First-principles data

Compound, System, Functional, Remark, Result
clean Cu(111) surface, "F atom (bonded to C; one of 6 alike) of intact adsorbed hexafluoroacetylacetone (enol), coverage 1.14 per nm²", r2SCAN ΔSCF on r2SCAN+rVV10 geometries, not checked against measurements, "core-level F 1s binding-energy shift (relative to F bonded to C in gaseous Hhfac, 1.34 Å from its heavy neighbour, after adding the adsorbate-free surface's work function) -2.44 eV; initial-state part of the F 1s shift (relative to F bonded to C in gaseous Hhfac, 1.34 Å from its heavy neighbour, after adding the adsorbate-free surface's work function) -0.47 eV; final-state (screening) part of the F 1s shift (relative to F bonded to C in gaseous Hhfac, 1.34 Å from its heavy neighbour, after adding the adsorbate-free surface's work function) -1.97 eV"
"amorphous SiO2 with 4.1 OH per nm², carrying the product of O-H* + Ru(dmpd)2 → O-Ru(dmpd)* + Hdmpd", "reaction Ru(dmpd)* + H2 → RuH* + Hdmpd, 1.45 nm² cell", optB88-vdW//r2SCAN+rVV10, not checked against measurements; a spin crossing wasn't calculated; one patch of a glass that a learned potential made; the precursor's own reaction is doubtful; the slab has a lower form, "barrier height measured from the adsorbed state 0.42 eV; transition-state level, with the zero of energy at the separated reactants -0.07 eV"
reaction CoCp2(g) + 13/4 Al(C2H5)3(g) → CoAl(s) + 9/4 Al(C2H5)2Cp(g) + 11/8 C2H4(g) + 13/4 C2H6(g), -, RPBE//rev-vdW-DF2, "this method missed its lab check, putting depositions too far uphill", "ΔE_elec of reaction -2.88 eV; ΔG_rxn (200 °C, each gas at 1 bar) -4.16 eV; ΔG_rxn (300 °C, each gas at 1 bar) -4.42 eV; ΔG_rxn (400 °C, each gas at 1 bar) -4.67 eV"
w-AlN, Na_i defect, r2SCAN with HSE06 band edges, a lower state may be missing; a further charge may be stable, highest stable defect charge state 1 e; lower limit of the stable charge states 0.00 e